Computed values

When C11H16N3O8P in P-1 is calculated with r2SCAN+rVV10, the m_e* is 25.00 m₀. We ran r2SCAN+rVV10 on triclinic AsI₃F₆ in P1̄ and found that its E_hull is 6 meV atom⁻¹, its E_coh is 2.89 eV per atom, its ρ_calc is 4.27 g/cc and its ΔE_f with SOC is -1.616 eV per atom. When monoclinic La₆Ti₃O₅Se₉ in C2/m is calculated with HSE06, the computed bandgap is 0.33 eV. When orthorhombic Pt₂Cu₃Au₃ in Immm is calculated with r²SCAN, the shear elastic modulus is 40.3 GPa, the E-modulus is 112 GPa, the Poisson's ratio is 0.40, the ρ_calc is 16.4 g/cc, the bulk modulus is 179 GPa and the universal elastic anisotropy (A_U) is 1.4. We ran r²SCAN on monoclinic Fe₂TeS₃ in Pm and found that its volume is 19.1 Å^3/atom. We ran r2SCAN+U on tetragonal ThPaV₂O₈ in I4̄ and found that its volume is 12.6 Å^3/atom. When monoclinic UO₂(C₂O₄)·3H₂O in P2₁/c is calculated with r2SCAN+rVV10, the E_hull is 54 meV atom⁻¹, the E_coh is 4.96 eV per atom, the ρ_calc is 3.27 g/cc and the ΔE_f with SOC is -1.573 eV per atom. We ran r2SCAN+rVV10 on tetragonal magnesium thioindate (MgIn₂S₄) in I4̄2m and found that its computed bandgap is 2.19 eV. We ran r²SCAN on hexagonal Mg₂Hf₃Pt₃ in P6₃/mcm and found that its mean Bader effective charge Q_B of Mg is 1.57 e, its mean Bader effective charge Q_B of Hf is 1.56 e and its mean Bader effective charge Q_B of Pt is -2.61 e. We ran r²SCAN on trigonal TlRaIO₆ in P312 and found that its minimum I–O interatomic distance is 1.90 Å, its minimum Tl–O interatomic distance is 2.26 Å and its minimum Ra–O interatomic distance is 2.78 Å. We ran r2SCAN+U on tetragonal CrTiF₆ in I4/mmm and found that its magnitude of e²qQ/h at the Ti site is 25.7 MHz and its highest Ti NQR frequency is 5.50 MHz. We ran r²SCAN on RuPdPt2 in P4/mmm and found that its absorptive part of the interband relative permittivity at 0.5 eV is 185, its absorptive part of the interband relative permittivity at 0.75 eV is 132, its absorptive part of the interband relative permittivity at 1 eV is 92, its absorptive part of the interband relative permittivity at 1.25 eV is 61, its absorptive part of the interband relative permittivity at 1.5 eV is 40 and its absorptive part of the interband relative permittivity at 2 eV is 26.